Computed values

Sr3Ca2ZnN3Cl3 (Cm)
functional: GGA-PBEsol
average nearest-neighbor distance around Ca (CN = 3): 2.510 angstrom
average nearest-neighbor distance around Zn (CN = 3): 2.098 angstrom

CaHOAt (C2/m)
functional: HSE
average nearest-neighbor distance around Ca (CN = 3): 2.334 angstrom